First-principles data

Crystal	System	Functional	Remark	Result
an isolated pair of neutral Zn and Hg atoms	lowest electronic state found, relative to the separate atoms	scalar-relativistic Hartree-Fock	not checked against measurements	interatomic potential at 1.4 Å 35.99 eV; interatomic potential at 1.5 Å 24.01 eV; interatomic potential at 1.6 Å 16.29 eV; interatomic potential at 1.8 Å 7.709 eV; interatomic potential at 2 Å 3.845 eV; interatomic potential at 2.2 Å 2.060 eV
O + W system (two neutral atoms in free space)	lowest state found, E(AB) − E(A) − E(B)	scalar-relativistic r²SCAN	not checked against measurements; lacks spin-orbit coupling, which matters here	interatomic potential at 0.8 Å 144.8 eV; interatomic potential at 0.9 Å 80.64 eV; interatomic potential at 1 Å 44.18 eV; interatomic potential at 1.1 Å 22.14 eV; interatomic potential at 1.2 Å 8.843 eV; interatomic potential at 1.3 Å 0.912 eV
an isolated pair of neutral B and Ne atoms	lowest electronic state found, relative to the separate atoms	scalar-relativistic CCSD(T)	not checked against measurements	interatomic potential at 2.2 Å 0.269 eV; interatomic potential at 2.4 Å 0.132 eV; interatomic potential at 2.6 Å 0.060 eV
an isolated pair of neutral Rb atoms	lowest electronic state found, relative to the separate atoms	scalar-relativistic LDA	not checked against measurements	interatomic potential at 3.5 Å -0.511 eV
Na + I system (two neutral atoms in free space)	lowest state found, E(AB) − E(A) − E(B)	scalar-relativistic ωB97M-V	not checked against measurements	interatomic potential at 0.5 Å 1124.1 eV; interatomic potential at 0.6 Å 657.0 eV; interatomic potential at 0.7 Å 410.1 eV; interatomic potential at 0.8 Å 255.9 eV; interatomic potential at 0.9 Å 159.0 eV; interatomic potential at 1 Å 100.5 eV
Be + Xe system (two neutral atoms in free space)	lowest state found, E(AB) − E(A) − E(B)	scalar-relativistic PBE0	not checked against measurements	interatomic potential at 0.4 Å 895.1 eV; interatomic potential at 0.45 Å 671.3 eV; interatomic potential at 0.5 Å 511.9 eV; interatomic potential at 0.6 Å 306.7 eV; interatomic potential at 0.7 Å 190.9 eV; interatomic potential at 0.8 Å 124.8 eV
Zr + Pt system (two neutral atoms in free space)	lowest state found, E(AB) − E(A) − E(B)	scalar-relativistic ωB97M-V	not checked against measurements	interatomic potential at 0.35 Å 10491.7 eV; interatomic potential at 0.4 Å 7215.6 eV; interatomic potential at 0.45 Å 5049.5 eV; interatomic potential at 0.5 Å 3575.1 eV; interatomic potential at 0.6 Å 1923.7 eV; interatomic potential at 0.7 Å 1113.1 eV
an isolated pair of neutral V and Nb atoms	lowest electronic state found, relative to the separate atoms	scalar-relativistic PBE0	not checked against measurements	interatomic potential at 1.2 Å 32.78 eV; interatomic potential at 1.3 Å 17.53 eV; interatomic potential at 1.4 Å 8.432 eV; interatomic potential at 1.5 Å 3.209 eV; interatomic potential at 1.6 Å 0.276 eV; interatomic potential at 1.8 Å -1.568 eV